In3Se2 in R-3m by r2SCAN+rVV10 -> bulk modulus K 41 GPa
hexagonal Sc₃Ni₂Zn₃ in P6̄2m by DFT-r2SCAN -> bulk modulus K 95 GPa
BiIrSe in P213 by DFT-r2SCAN -> bulk modulus K 128 GPa
tetragonal SrCaSi₄ in I4̄m2 by DFT-r2SCAN -> bulk modulus K 62 GPa